DFT results

Compound  Symmetry  Case  Method  Remark  Electron affinity [eV]
rhombohedral CaLa2O6Zr(11-20) surface  #148  11.9 Å thick  r2SCAN meta-GGA  -  1.56
orthorhombic Cl2LiO4Sb3(110) surface  #38  7.5 Å thick  HSE06 hybrid DFT  -  3.02
tetragonal F4KMoNaO2(100) surface  #129  12.0 Å thick  HISS  doubtful: the cells may differ in a second way, such as a distortion that only some of them made, so their differences needn't come from the stated change  3.50
cotunnite Cl2Pb(001) surface  -  14.9 Å thick  HSE06 hybrid DFT  -  3.94
orthorhombic CdS3Zn2(100) surface  #44  9.7 Å thick  DFT (PBEsol)  -  3.96
cubic AlCl6Fr2K(110) surface  #225  15.0 Å thick  r2SCAN meta-GGA  -  1.75
Ga2AlNAs2  Cm  (010) surface, 7.5 Å film  mBEEF  -  3.86
trigonal Cd2MgSe3(11-20) surface  #164  7.9 Å thick  DFT-LDA  -  5.06
rhombohedral HfSe2  #166  free-standing 2D crystal, 1-layer-thick film  rVV10  -  5.04
rhombohedral BeCd3S2Te2(11-20) surface  #160  8.4 Å thick  HSE06 hybrid DFT  -  3.68
orthorhombic HgS2Zn(010) surface  #33  7.9 Å thick  DFT-LDA  -  4.66
trigonal I2Pb  #156  free-standing 2D crystal, 4-layer slab  HSE06 hybrid DFT  -  3.66